Computed values

r²SCAN+rVV10 gives Ca2Pd3Ag (space group R-3m) (remark: doubtful: it includes the strain energy of another functional's geometry) an energy of formation of -0.6 eV/atom.
DFT (LDA) gives Ga<sub>As</sub><sup>×</sup> in Ga<sub>4</sub>N<sub>2</sub>PAs (space group Pm) (32-atom host supercell, chemical potentials taken from the elemental phases) (remark: doubtful: it includes the strain energy of another functional's geometry) a defect formation energy of 1.0 eV.
DFT (LDA) predicts that As substituting for Se (site 1 of 5) in Nb2Mo2S3Se5 (space group Cm) (1 in 15) (remark: doubtful: it includes the strain energy of another functional's geometry) has a substitution energy of 1.5 eV.
DFT (PBEsol) gives GaAuSe<sub>2</sub> (space group Pna2<sub>1</sub>) a lattice constant a of 6.729 Å, a lattice constant b of 8.518 Å, a lattice constant c of 6.752 Å, a density of 7.287 g/cm³, a mean distance to the nearest neighbour of 2.440 Å and a shortest distance between two atoms of 2.434 Å.
HISS+SOC predicts that Ni<sub>2</sub>IrLa(11-20) (space group R3m) (4.2 Å slab) has a density of states within about 0.2 eV of the Fermi level of 0.337 states/eV per atom.
DFT (PBEsol) predicts that Cu<sub>3</sub>Ba<sub>2</sub>O<sub>5</sub> (space group C2/m) has a density of states within about 0.4 eV of the Fermi level of 0.347 states/eV per atom.
HISS gives Si<sub>Al</sub> in Al<sub>2</sub>Mn (space group Fddd) (6.25% Si doping) (remark: doubtful: the cells may differ in a second way, such as a distortion that only some of them made, so their differences needn't come from the stated change) a density of states within about 0.4 eV of the Fermi level of 0.403 states/eV per atom, a spin polarisation near the Fermi level of -26.48 %, a net spin moment of the cell of 30.5 μB and a largest spin moment on one atom of 4.226 μB.
PET-OMat-S (machine-learned potential) gives FeZr<sub>3</sub> (space group P4/mmm) an elastic constant C44 of 20.23 GPa, a Poisson's ratio (Hill average) of 0.371, a longitudinal speed of sound in a polycrystal of 4.479 km/s, a transverse speed of sound in a polycrystal of 2.031 km/s and an elastic Debye temperature of 253.4 K.
hybrid DFT (HSE06) gives the (100) surface of Cd5S4Te (space group I-4m2) (6.3 Å film) a calculated smallest direct gap of 1.889 eV. When CdS0.8Te0.2 (alloy, wurtzite, P63mc) is measured, the optical gap is 2.0 eV (film, direct allowed transition, optical transmission).
hybrid DFT (HSE06) gives SnAg<sub>5</sub>Mg<sub>6</sub> (space group Immm) a density of states within about 0.4 eV of the Fermi level of 0.232 states/eV per atom.
mBEEF predicts that Co<sub>8</sub>RhTi<sub>3</sub> (space group P2/m) (remark: doubtful) has a calculated band gap of 0.0 eV.
N12-SX gives lanthanum tantalate(0 0 1) (space group I4<sub>1</sub>/a) (5.7 Å slab) an ionization energy of 7.6 eV.
hybrid DFT (HSE06) gives the (101) surface of Ti3RuZn2 (space group P4/mmm) (8.8 Å film) a density of states within about 0.2 eV of the Fermi level of 0.474 states/eV per atom.
DFT (r2SCAN) gives a neutral Mn vacancy (site 1 of 4) in Mn13Si3 (space group Pm-3m) (32-atom cell) (remark: doubtful) a density of states within about 0.4 eV of the Fermi level of 0.720 states/eV per atom, a spin polarisation near the Fermi level of 28.68 %, a net spin moment of the cell of 9.999 μB and a largest spin moment on one atom of 3.092 μB.
hybrid DFT (HSE06) gives NbTl<sub>2</sub>CsTe<sub>4</sub> (space group I-42m) an energy of formation of -0.6 eV/atom.
DFT (PBEsol) predicts that AgZrHf (space group I4mm) has a volume of 20 Å³/atom.
PET-MAD-S 1.6+D3(BJ) (machine-learned potential) predicts that Sr<sub>3</sub>PSb (space group Pmmn) has a volume of 34 Å³/atom.
hybrid DFT (HSE06) gives CsKAgSb (space group Ama2) a calculated band gap of 1.8 eV.
optB88-vdW gives ordered AlAs<sub>0.5</sub>Sb<sub>0.5</sub>(0 1 0) (space group Pmc2<sub>1</sub>) (21.7 Å slab) a surface energy of 0.7 J/m2.
DFT (r2SCAN) gives V<sub>Se</sub><sup>×</sup> in Pd<sub>3</sub>Se (space group P1) (32-atom supercell, Se-rich conditions) a defect formation energy of 1.5 eV.
hybrid DFT (HSE06) gives Au<sub>3</sub>Pd<sub>9</sub>La<sub>6</sub>Si<sub>2</sub>Sb<sub>10</sub> (space group C222) (near configuration) a density of states within about 0.4 eV of the Fermi level of 0.275 states/eV per atom.
hybrid DFT (HSE06) predicts that the (001) surface of YbPdZn (space group Pnma) (15.6 Å film) has a calculated band gap of 0.0 eV.
DFT (PBEsol) predicts that a film with its surfaces parallel to the (100) planes of SnInAu<sub>2</sub> (~8 Å thick ({11-20} of the parent hexagonal lattice), outermost In replaced by Ag) has a work function of 4.5 eV.
evGW@r²SCAN predicts that Ba<sub>2</sub>H<sub>2</sub>BrCl<sub>3</sub> (space group Pm) has a calculated band gap of 8.5 eV.